HfW2VO8 (P-4m2) was studied in WC, where its electronic density of states near the Fermi level (within about 0.4 eV) equals 0.429 states/eV per atom, its electron spin polarization in an energy window around EF equals 8.19 % and its largest local magnetic moment (spin contribution) equals 1.268 μB.
Ti6NbN7 (R-3m) (-1.5% uniaxial strain along [0001]) was studied in r2SCAN, where its electronic density of states near the Fermi level (within about 0.4 eV) equals 0.416 states/eV per atom.
Within PBE, ordered Hf0.5Ti0.5Sb0.5P0.5 (P-3m1) (P3m1-ordered, unlike-pair fraction 10%) is found to have an electronic density of states near the Fermi level (within about 0.4 eV) of 0.369 states/eV per atom and an energy per atom referenced to the P63mc atomic arrangement of 6.299 meV/atom.
RuCo2NiSi8 (Pmmm) (+0.75% biaxial strain in the (001) plane) was studied in PBEsol, where its electronic density of states near the Fermi level (within about 0.4 eV) equals 0.353 states/eV per atom and its average in-plane stress (tensile positive) equals 1.681 GPa.
Within vdW-DF-C09, Cd3Sn5Se8 (Fmm2) (remark: doubtful) is found to have an electronic density of states near the Fermi level (within about 0.4 eV) of 0.201 states/eV per atom.
CoGe2 (Cmce) was studied in revTPSS, where its electronic density of states near the Fermi level (within about 0.4 eV) equals 0.432 states/eV per atom.
Within LAK, BaNi2GeAs (C2/m) (C2/m order with 44% unlike pairs) is found to have an electronic density of states near the Fermi level (within about 0.4 eV) of 0.580 states/eV per atom.
ordered Cd0.5Hg0.5V2O4 (F-43m) was studied in PBE (remark: not the ground state; doubtful), where its electronic density of states near the Fermi level (within about 0.4 eV) equals 0.707 states/eV per atom and its electron spin polarization in an energy window around EF equals 95.23 %.